Calculated properties

At the DD-PBE0 on HSE06 geometries level, a pair made of a substitutional In dopant and O in an interstitial position in Si-I (charge 0, spin 1/2, about Cs symmetry, nucleus: Si with 4 Si at 2.35 to 2.36 Å, 7.47 Å from the atom with the most spin) (remark: the isotropic part lacks core polarization) shows an isotropic ²⁹Si hyperfine coupling a of -22.2 MHz and an axial ²⁹Si hyperfine coupling b (A∥ = a + 2b) of -3.52 MHz.

At the DD-PBE0 on HSE06 geometries level, a pair made of a Si-on-N antisite and H in an interstitial position in beta-Si3N4 (charge -1, spin 1/2, on the N site with 3 Si at a mean 1.74 Å, about C1 symmetry, nucleus: Si with 4 N at 1.71 to 1.74 Å, 4.75 Å from the atom with the most spin) (remark: this charge is never the stable one; the isotropic part lacks core polarization) shows an isotropic ²⁹Si hyperfine coupling a of -21.6 MHz and an axial ²⁹Si hyperfine coupling b (A∥ = a + 2b) of -1.23 MHz.